compound & space group & case & theory & remark & me* [m₀] & observed \\
\hline
MgCdGa₄O₈ & F4̄3m & +1% axial strain in the [110] direction & GGA-PBEsol & - & 0.24 & - \\
ZrPtS₄ & P2/m & - & PBE+D3(BJ) & - & 0.45 & - \\
In4Se3S & P3m1 & - & PBEsol+D3(BJ) & - & 0.07 & - \\
open-framework Si (Si24) & Cmcm & - & GGA-PBE & - & 0.30 & Si (phase not stated): electron mass = 0.19 m_e (light electrons (smaller of two masses)) \\
Ga₄Se₃S & P3m1 & uniaxial strain ∥ [11̄00]: +2%, transverse dimensions constant & PBE+D3(BJ) & - & 0.12 & - \\
Li3AlH6 & R-3 & - & PBE+D3(BJ) & - & 0.66 & - \\
W₄S₃Se₃Te₂ & P3m1 & - & rev-vdW-DF2 & - & 0.43 & - \\
PbTi₂SnO₆ & P4/mmm & at p = 6 GPa & r²SCAN & doubtful & 0.69 & - \\